We ran r²SCAN on neutral Al on the Cu site in AgCuAl4 in P3m1 (periodic cell with 24 atoms) and found that its mean outward displacement of first-shell atoms from the defect site is 0.028 Å and its maximum host-atom displacement Δr_max is 0.061 Å.

We ran r²SCAN on neutral Bi on the La site (site 4 of 5) in MgLa14Bi in P4/mmm (periodic cell with 32 atoms) and found that its mean outward displacement of first-shell atoms from the defect site is -0.091 Å and its maximum host-atom displacement Δr_max is 0.136 Å.

When a neutral P vacancy (5-fold site) in La3Cu4P4 in Immm (periodic cell with 33 atoms) is calculated with r²SCAN, the mean outward displacement of first-shell atoms from the defect site is -0.081 Å and the maximum host-atom displacement Δr_max is 0.173 Å.

When neutral Ge on the Si site (site 2 of 2) in Ti5Pt5Ge2Si3 in Imm2 (periodic cell with 30 atoms) is calculated with r²SCAN, the mean outward displacement of first-shell atoms from the defect site is 0.047 Å and the maximum host-atom displacement Δr_max is 0.051 Å.

We ran r²SCAN on neutral Sb on the Pd site (site 3 of 3) in La2Pd4Sb3As in P-4m2 (periodic cell with 30 atoms) and found that its mean outward displacement of first-shell atoms from the defect site is 0.250 Å and its maximum host-atom displacement Δr_max is 0.665 Å.

When a neutral Se vacancy in CrAsSe in Pca21 (24-atom cell) is calculated with PBEsol, the mean outward displacement of first-shell atoms from the defect site is 0.022 Å and the maximum host-atom displacement Δr_max is 0.071 Å.

We ran r²SCAN on neutral Ti on the Mo site (site 1 of 3) in TiMo3C2N2 in P3m1 (periodic cell with 32 atoms) and found that its mean outward displacement of first-shell atoms from the defect site is 0.016 Å and its maximum host-atom displacement Δr_max is 0.066 Å.

When a neutral Zn vacancy (site 1 of 2) in MgCdZn2O4 in I-4 (periodic cell with 32 atoms) is calculated with HSE06, the mean outward displacement of first-shell atoms from the defect site is 0.446 Å and the maximum host-atom displacement Δr_max is 0.447 Å.

When a neutral Si vacancy (site 1 of 2) in CsSiTe3 in Cc (periodic cell with 40 atoms) is calculated with r²SCAN, the mean outward displacement of first-shell atoms from the defect site is -0.337 Å and the maximum host-atom displacement Δr_max is 1.098 Å.

We ran r²SCAN on neutral Al on the As site (site 5 of 5) in In4Al2PAs5 in P3m1 (periodic cell with 36 atoms) and found that its mean outward displacement of first-shell atoms from the defect site is 0.034 Å and its maximum host-atom displacement Δr_max is 0.193 Å.

When neutral Al on the In site in Zr2InAl in P4/mmm (periodic cell with 32 atoms) is calculated with r²SCAN, the mean outward displacement of first-shell atoms from the defect site is -0.030 Å and the maximum host-atom displacement Δr_max is 0.049 Å.

When a neutral Y vacancy in AuCu3-type YPd3 (periodic cell with 32 atoms) is calculated with r²SCAN, the mean outward displacement of first-shell atoms from the defect site is -0.066 Å and the maximum host-atom displacement Δr_max is 0.066 Å.

When a neutral F vacancy in InCdGaF6 in P312 (27-atom cell) is calculated with r²SCAN, the mean outward displacement of first-shell atoms from the defect site is 0.130 Å and the maximum host-atom displacement Δr_max is 0.430 Å.

We ran r²SCAN on a neutral Al vacancy (site 1 of 6) in GaAl6P2As5 in Imm2 (periodic cell with 28 atoms) (remark: doubtful: the cell, or its vacuum, may be too small for this result) and found that its mean outward displacement of first-shell atoms from the defect site is 0.300 Å and its maximum host-atom displacement Δr_max is 0.733 Å.

When a neutral Se vacancy in Pd8Zn2Se in P4/mmm (periodic cell with 44 atoms) is calculated with r²SCAN, the mean outward displacement of first-shell atoms from the defect site is -0.111 Å and the maximum host-atom displacement Δr_max is 0.123 Å.

When neutral Al on the In site in Sc5In2AlN8 in C222 (periodic cell with 48 atoms) is calculated with r²SCAN, the mean outward displacement of first-shell atoms from the defect site is -0.128 Å and the maximum host-atom displacement Δr_max is 0.153 Å.

We ran r²SCAN on a neutral N vacancy (site 4 of 4) in Ti4NbCN4 in R3m (periodic cell with 40 atoms) and found that its mean outward displacement of first-shell atoms from the defect site is 0.004 Å and its maximum host-atom displacement Δr_max is 0.054 Å.

When a neutral Si vacancy (9-fold site) in Ti4CuSi4 in C2/m (periodic cell with 27 atoms) is calculated with r²SCAN, the mean outward displacement of first-shell atoms from the defect site is -0.021 Å and the maximum host-atom displacement Δr_max is 0.205 Å.

When a neutral Cu vacancy (site 4 of 4) in PtPd2Cu9 in P4/mmm (periodic cell with 48 atoms) is calculated with r²SCAN, the mean outward displacement of first-shell atoms from the defect site is -0.024 Å and the maximum host-atom displacement Δr_max is 0.067 Å.

When a neutral Nb vacancy (next to 4 Cr and 4 Nb) in Nb3Cr in Fm-3m (32-atom cell) is calculated with r²SCAN, the mean outward displacement of first-shell atoms from the defect site is -0.131 Å and the maximum host-atom displacement Δr_max is 0.292 Å.

We ran r²SCAN on a neutral N vacancy (site 1 of 3) in GaAlNP in Cm (periodic cell with 36 atoms) and found that its mean outward displacement of first-shell atoms from the defect site is 0.059 Å and its maximum host-atom displacement Δr_max is 0.386 Å.

We ran r²SCAN on a neutral Al vacancy in Nb2CuAl3 in R-3m (24-atom cell) and found that its mean outward displacement of first-shell atoms from the defect site is -0.107 Å and its maximum host-atom displacement Δr_max is 0.163 Å.

We ran r²SCAN on a neutral Pt vacancy in FePtPdNi5 in P4/mmm (periodic cell with 32 atoms) and found that its mean outward displacement of first-shell atoms from the defect site is -0.048 Å and its maximum host-atom displacement Δr_max is 0.112 Å.

When a neutral Ge vacancy (next to 4 Si) in Si2GeSn in Pmm2 (periodic cell with 32 atoms) is calculated with PBEsol, the mean outward displacement of first-shell atoms from the defect site is -0.417 Å and the maximum host-atom displacement Δr_max is 1.032 Å.